tetragonal BaO₆Ta₄ in P4/mmm; DFT-PBEsol; K0 221 GPa